CaCd15Ge15SiAs32 (space group P1)
functional: HSEsol
volume: 25 Å³ per atom